Calculated properties

r2SCAN-D4//ωB97X-D3(BJ) run on the gas-phase ion-pair formation e⁻ + Sc(SiH3)Cl2 → ScCl2⁺ + SiH3⁻ + e⁻ (remark: not checked against measurements) finished: thermochemical threshold at 0 K = 7.98 eV